{"formula": "HfNi2As2", "sg": "P-3m1", "case": "(11-20) surface, 3.9 Å film", "xc": "PBEsol", "mean density of states in a window of roughly ±0.2 eV centred on EF [states/eV per atom]": 0.743}
{"formula": "monoclinic nickel phosphorus triselenide", "sg": "C2/m", "case": "freestanding sheet, 2 layers thick", "xc": "rVV10", "remark": "not the ground state", "mean density of states in a window of roughly ±0.2 eV centred on EF [states/eV per atom]": 0.436, "degree of spin polarisation around EF [%]": 7.70, "maximum spin magnetic moment on a single atom [Bohr magnetons]": 1.111}
{"formula": "orthorhombic Pd₃CuZn (001) surface", "sg": "Cmcm", "case": "film thickness 6.1 Å", "xc": "PBEsol", "mean density of states in a window of roughly ±0.2 eV centred on EF [states/eV per atom]": 0.702}
{"formula": "Ti₂NbRu₃", "case": "(110)-cut slab, ≈9-Å-thick layer, film plane {110} in the underlying cubic frame", "xc": "r2SCAN", "mean density of states in a window of roughly ±0.2 eV centred on EF [states/eV per atom]": 0.608}
{"formula": "rhombohedral CrSb₃S₈", "sg": "R3̄m", "case": "freestanding sheet, 2 layers thick", "xc": "vdW-DF-C09", "mean density of states in a window of roughly ±0.2 eV centred on EF [states/eV per atom]": 0.302, "degree of spin polarisation around EF [%]": -11.20, "maximum spin magnetic moment on a single atom [Bohr magnetons]": 1.916}
{"formula": "TiCoGeSi", "sg": "Pmn21", "xc": "v2-sregTM", "mean density of states in a window of roughly ±0.2 eV centred on EF [states/eV per atom]": 0.538}
{"formula": "monoclinic Ga₂AlNAs₂", "sg": "Cm", "xc": "PBEsol", "mean density of states in a window of roughly ±0.2 eV centred on EF [states/eV per atom]": 0.035, "polycrystalline shear modulus in the Voigt-Reuss-Hill approximation [GPa]": 50.62, "Hill-averaged Young's modulus [GPa]": 128.0, "polycrystalline Poisson's ratio ν (Hill average)": 0.265, "polycrystalline longitudinal sound velocity [km/s]": 5.602, "shear sound speed (polycrystalline) [km/s]": 3.170}
{"formula": "tetragonal Ta₂Nb₂Ru", "sg": "I4/mmm", "xc": "HSE06", "mean density of states in a window of roughly ±0.2 eV centred on EF [states/eV per atom]": 0.467}